| formula | case | theory | average distance between the defect B atom and 4 neighboring Si atoms [Å] |
|---|---|---|---|
| 4H-silicon carbide | complex formed by Cl on the C site and B on the C site (Cl_C–B_C), 4H, q = -2, C1 defect symmetry | HSE06 at r²SCAN's lattice | 1.900 |